Crystal  Space group  System  Method  Remark  Result  experiment
(110) B2 LaZn surface  -  10.6-Å-thick slab  PBE+D4  -  work function 2.87 eV  -
β-Ge₃N₄  P6₃/m, no. 176  -  PET-MAD-S 1.6+D3(BJ) (machine-learned potential)  -  formation energy -0.24 eV/atom  Ge3N4 (phase not stated): formation enthalpy = -65.3 kJ/mol (298 K)
monoclinic Ga₅Al₂As₇  Cm, no. 8  Ge_Ga center (site 2 of 5), 1 out of 15  r²SCAN  doubtful: it includes the strain energy of another functional's geometry  substitution energy 1.63 eV  -
P-AuBr  -  sheet, 2L  MS2  -  electron effective mass 0.84 m_e  -